DFT results

According to HSE06, Pb4CdS5 (#71) has a theoretical band gap E_g of 1.1 eV.